Computed values

According to ωB97M-V//ωB97X-D3(BJ), gaseous Co(CH3NC(CH2)NCH3)(Me-amd) (Me-amd: N,N'-dimethylacetamidinate) (remark: a ground state's spin is unsure) has an energy of the triplet relative to the quintet of 4.9 kJ/mol.